Formula & Case & Functional & Remark & ICOHP_avg,before of retained Pt–Pt back bonds for surface Pt that ends up bonded to 2 added H [eV] & Post-modification mean ICOHP of surviving Pt-Pt back bonds at surface Pt bonded to 2 added H [eV] \\
\hline
initially clean Pt(111) after adsorption of 22.5 H atoms per nm² & cell area 0.80 nm² & r2SCAN+rVV10 & a rebuilt layer, which a real surface needn't reach; from a provisional projection; r2SCAN+rVV10's magnetism here may be an artefact & -1.08 & -0.95 \\